DFT results

We ran r2SCAN+rVV10, averaged at 300 K on BaPb2S3 (P-3m1, #164) and found that its mean hole effective mass mh* is 0.50 m_0. Experimentally, TiO2 (Pnma) has a density of 3.87 g/cm³ (TiO2-R (ramsdellite)). Experimentally, TiO2 (rutile, P42/mnm) has a cohesive energy of 6.63 eV per atom. When ramsdellite TiO2 (Pnma, #62) is calculated with r²SCAN, the mass per unit volume is 3.90 g/cm3, the signed distance to the hull of all other phases (positive above) is 57 meV atom⁻¹ and the energy of cohesion is 6.71 eV atom⁻¹. We ran r²SCAN on BaHI (P4/nmm, #129) and found that its net magnetic moment μ is 0.00 μB/atom. When GeSiCl4 (Amm2) is calculated with r2SCAN+rVV10, the volume per atom is 29.6 Å3/atom. When Th2MoC2 (C2/m, #12) is calculated with r²SCAN, the E_form is -0.28 eV atom⁻¹. We ran PBEsol on NdTaO4 (P2_1/c, #14) (remark: 4f levels left out) and found that its calculated smallest valence-to-conduction band separation at the same k-point is 3.76 eV. When AgCd2GaTe4 (I-42m, #121) is calculated with r2SCAN+rVV10, the mass per unit volume is 5.86 g/cm3 and the energy of cohesion is 2.76 eV atom⁻¹. We ran HSE06+D3 on BaSbO2Cl (Cmcm, #63) and found that its E_form is -2.28 eV atom⁻¹. When Ti3AsSe3 (P6_3/m, #176) is calculated with r²SCAN, the net magnetic moment μ is 0.13 μB/atom. We ran PBEsol on TaBe2 (Fd-3m) and found that its volume per atom is 11.3 Å3/atom. When NaTlSe2 (I4_1/amd, #141) is calculated with HSE06, the calculated smallest valence-to-conduction band separation at the same k-point is 1.38 eV. When Cs2PoBr6 (P-3m1, #164) is calculated with r2SCAN+rVV10, the net magnetic moment μ is 0.00 μB/atom.